At the MACE-MPA-0 (machine-learned potential) level, Ba2Zn4SiGe3O14 (Pm) shows a transverse sound velocity v_t of the polycrystalline aggregate of 2.417 km s⁻¹ and a Θ_D (elastic) of 325.0 K.
According to MACE-MPA-0+D3(BJ) (machine-learned potential), Li4TeSeO8 (P2221) has a transverse sound velocity v_t of the polycrystalline aggregate of 3.195 km s⁻¹ and a Θ_D (elastic) of 485.9 K.
At the DFT-r2SCAN level, Ru4Pd4SbAs3 (P-43m) shows a transverse sound velocity v_t of the polycrystalline aggregate of 2.484 km s⁻¹ and a Θ_D (elastic) of 326.6 K.
At the MACE-MPA-0 (machine-learned potential) level, intermetallic IrCoRhAl4 (Amm2) shows a transverse sound velocity v_t of the polycrystalline aggregate of 3.376 km s⁻¹ and a Θ_D (elastic) of 459.9 K.
According to PET-MAD-S 1.6 (machine-learned potential), Ag4Si2SeSTe4 (Cm) has a transverse sound velocity v_t of the polycrystalline aggregate of 1.440 km s⁻¹ and a Θ_D (elastic) of 160.2 K.
At the MACE-MPA-0 (machine-learned potential) level, Ca3Bi3As2PSeS2 (P1) shows a transverse sound velocity v_t of the polycrystalline aggregate of 2.267 km s⁻¹ and a Θ_D (elastic) of 251.5 K.
According to DFT-PBEsol, ScBi3S6 (P21/m) has a transverse sound velocity v_t of the polycrystalline aggregate of 1.548 km s⁻¹ and a Θ_D (elastic) of 181.0 K.
According to EAM (force field), Ni2Pd2Cu (Cmcm) has a transverse sound velocity v_t of the polycrystalline aggregate of 2.042 km s⁻¹ and a Θ_D (elastic) of 292.1 K.
At the PET-OMAD-S (machine-learned potential) level, CdNa2SiSe2S2 (C2) shows a transverse sound velocity v_t of the polycrystalline aggregate of 1.942 km s⁻¹ and a Θ_D (elastic) of 230.8 K.
At the MACE-MPA-0 (machine-learned potential) level, the titanium indium gallium oxide Ti6InGaO2 (Amm2) shows a transverse sound velocity v_t of the polycrystalline aggregate of 3.323 km s⁻¹ and a Θ_D (elastic) of 456.9 K.
According to PET-OMAD-S (machine-learned potential), Cd2Al8As7PS2 (Pm) has a transverse sound velocity v_t of the polycrystalline aggregate of 2.901 km s⁻¹ and a Θ_D (elastic) of 339.4 K.
According to SOGGA11, Be2Si2AsP3 (Pm) has a transverse sound velocity v_t of the polycrystalline aggregate of 4.383 km s⁻¹ and a Θ_D (elastic) of 563.1 K.
According to PET-OMAD-S (machine-learned potential), Li2YLuS4 (I-4m2) has a transverse sound velocity v_t of the polycrystalline aggregate of 2.818 km s⁻¹ and a Θ_D (elastic) of 347.1 K.
At the PET-OMat-S (machine-learned potential) level, Cd6Se4TeS (C222) shows a transverse sound velocity v_t of the polycrystalline aggregate of 1.676 km s⁻¹ and a Θ_D (elastic) of 180.1 K.
At the MACE-MPA-0 (machine-learned potential) level, the ytterbium cobalt nickel silicide Yb2Co3NiSi4 (C222) shows a transverse sound velocity v_t of the polycrystalline aggregate of 2.881 km s⁻¹ and a Θ_D (elastic) of 387.8 K.
At the DFT-HSE06 level, VZnHgGa (Pmmm) shows a transverse sound velocity v_t of the polycrystalline aggregate of 2.362 km s⁻¹ and a Θ_D (elastic) of 313.4 K.